Computed values

Ba1 Pd1 Sn1 (space group P63/mmc, #194) by GGA-PBEsol (remark: without LO-TO splitting) => highest optical phonon frequency at Γ 184 cm^-1
C1 Si5 (space group Imm2, #44) by PET-OMAD-S (machine-learned potential) (remark: without LO-TO splitting) => highest optical phonon frequency at Γ 737 cm^-1